First-principles data

NiSiSe (Pca2_1, no. 29) by r²SCAN+rVV10 (remark: doubtful: the gap is so narrow that the bands may be inverted) → effective mass of electrons 0.72 m₀
AgNCO (Cmcm), Ti substituting for Ag, 8.33% Ti by r²SCAN+D3(BJ) → unit-cell parameter a 3.457 angstrom, b-axis lattice constant 10.69 angstrom, c-axis lattice parameter 6.125 angstrom, average bond length at the dopant site (2 nearest neighbors) 2.150 angstrom, volume change per atom -3.809 %
YbTl3, (111) film, about 8 Å thick, with Pb for the outermost Tl by HSE06 (remark: 4f levels left out) → calculated E_gap 0.00 eV
HfWSi (Pnma), Zn substituting for Si, 1 in 8 by N12 → average DOS within approximately ±0.4 eV of the Fermi level 0.336 states/eV per atom
lithium chromium selenide (LiCrSe2) (P-3m1, no. 164), (11-20) surface, thickness t = 10.9 Å by MS0 → largest local spin magnetic moment μ_spin 3.031 Bohr magnetons
Ti6Bi2N (P-3m1), (0001) surface, 9.6 Å film by HISS → WF 4.03 eV
hafnium chromium silicide (Hf2CrSi2) (P4/mbm, no. 127) by SevenNet-0 (machine-learned potential) (remark: doubtful: the cell is unstable against strain in DFT) → elastic constant C44 77.10 GPa, VRH Poisson's ratio 0.342, isotropic aggregate VP 4.908 km s⁻¹, vt (polycrystal) 2.404 km s⁻¹, θD from elastic constants 318.2 K
Sr4In2Ga intermetallic (R-3m, no. 166), (10-11) surface, thickness t = 9.5 Å by WC → average DOS within approximately ±0.2 eV of the Fermi level 1.286 states/eV per atom
Ti2AlC MAX phase (P6_3/mmc, no. 194), Fe_Al, 1 in every 8 substituted by PBEsol → average DOS within approximately ±0.4 eV of the Fermi level 0.551 states/eV per atom, DOS spin polarization near EF -8.59 %, net spin magnetization integrated over the cell 2.81 Bohr magnetons, largest local spin magnetic moment μ_spin 2.702 Bohr magnetons
(010) ZnGaNO surface (Pmc2_1, no. 26), thickness t = 11.2 Å by LAK (remark: doubtful: it includes the strain energy of another functional's geometry) → surface energy σ 1.53 J/m2
K2NiPbN6O12 (Fm-3), Se substituting for N, 1 in 12 by HSE06 → calculated largest energy gap near the Fermi level 2.273 eV, calculated HOMO-LUMO gap 2.273 eV, net spin magnetization integrated over the cell 3 Bohr magnetons, largest local spin magnetic moment μ_spin 1.650 Bohr magnetons
Ta4Pt4Al3In intermetallic (P-43m, no. 215) by r²SCAN → hole effective mass (harmonic mean over directions) 0.244 m₀, G_VRH 85.02 GPa, Hill Young's modulus EH 221.4 GPa, enthalpy of mixing ΔH_mix from the F-43m end members TaPtAl and TaPtIn 4.273 meV/atom, VRH Poisson's ratio 0.302, isotropic aggregate VP 4.886 km s⁻¹